First-principles data

- cinnabar HgTe (space group P3121): HSE computed band-gap energy 1.05 eV [measured: HgTe (zincblende, F-43m): band gap = 0.0 eV (298 K, zero-gap, direct)]
- NaGeVSiO6 (space group C2): r2SCAN+U computed band-gap energy 1.66 eV
- MgZnS2 (space group Pna21): HSE computed band-gap energy 3.96 eV
- MoTc2Ga2Ge4 (space group I4mm): GGA-PBEsol computed band-gap energy 0.00 eV
- Mg2WTe2Cl4 (space group R3m): DD-r2SCANH with spin-orbit coupling computed band-gap energy 1.22 eV
- SrRhSi (space group P4/nmm): GGA-PBE computed band-gap energy 0.00 eV
- MgHAsO4 (space group P21/c): HSE computed band-gap energy 4.32 eV
- InAl2P3 (space group Cmc21): r2SCANh computed band-gap energy 2.63 eV
- RbLu2ScO5 (space group R3m): HSE computed band-gap energy 4.44 eV
- K2CuNbSe4 (space group Fddd): HSE computed band-gap energy 2.51 eV
- strontium metaborate (space group C2/c): r²SCAN computed band-gap energy 5.63 eV
- K2Pb2TeSe2 (space group Fdd2): HSE computed band-gap energy 2.18 eV